Simulation summary

Task: estimate the a dielectric-dependent hybrid with spin–orbit coupling result for the Sr$_{0.5}$Pb$_{0.5}$Sn$_{0.5}$Ti$_{0.5}$O$_{3}$/KTa$_{x}$Nb$_{1-x}$O$_{3}$ (x = 0.75) heterojunction, (001) orientation, at the in-plane lattice constant of BaTiO$_{3}$ (remark: this method failed a lab check: barrier for electrons).
Answer: conduction-band edge of KTa$_{0.75}$Nb$_{0.25}$O$_{3}$ above that of Sr$_{0.5}$Pb$_{0.5}$Sn$_{0.5}$Ti$_{0.5}$O$_{3}$ -1.076 eV

Task: estimate the r2SCAN+rVV10 result for the HoRh(110)/InVO$_{4}$(001) interface.
Answer: shortest nearest-neighbour distance across the interface 2.14 angstrom and interfacial dipole energy -1.16 eV

Task: estimate the r2SCAN+rVV10 result for the Co$_{2}$Si(100)/Ni$_{2}$B(211) interface.
Answer: work per unit area to separate the interface into two free surfaces 5.10 J m-2, shortest nearest-neighbour distance across the interface 1.99 angstrom and contact potential V$_{c}$ -1.27 eV

Q: What does r2SCAN+rVV10 give for TiN(001) bonded to tetragonal zirconia-structured HfO$_{2}$(101)?
A: The interfacial separation is 1.98 angstrom.

Q: What does HSE06 with spin–orbit coupling give for Zn0.4375Cd0.5625S0.25Te0.75/CdSe on GaSb(001)?
A: The conduction-band edge of CdSe above that of Zn$_{0.4375}$Cd$_{0.5625}$S$_{0.25}$Te$_{0.75}$ is -0.578 eV, the valence-band edge of Zn$_{0.4375}$Cd$_{0.5625}$S$_{0.25}$Te$_{0.75}$ above that of CdSe is 0.632 eV, the calculated E$_{g}$(Zn$_{0.4375}$Cd$_{0.5625}$S$_{0.25}$Te$_{0.75}$) is 1.334 eV and the calculated E$_{g}$(CdSe) is 1.388 eV.

Task: estimate the r2SCAN+rVV10 result for single-layer GeSe contacted by Ni(111) (remark: the sheet didn't stay whole).
Answer: unrelaxed work of separation W$_{sep}$ 1.966 J m-2, interfacial spacing 2.139 angstrom, work function Φ of the contact 4.974 eV and vacuum-level shift ΔE$_{vac}$ upon sheet adsorption -0.526 eV

Task: estimate the DFT-r2SCAN result for Ni2Si on Si(111), with segregated Sb.
Answer: interfacial energy γ 0.82 J m-2

Task: estimate the DFT-r2SCAN result for Br in an interfacial interstitial site of the Ge-on-Si(001) heterostructure (incorporated dose: 1.69x10^14 at/cm2).
Answer: E(interstitial in Si interior) − E(main interface site) 0.24 eV, ΔE (main interface site → interfacial interstitial site) 0.00 eV and E(interstitial in Ge interior) − E(main interface site) 1.49 eV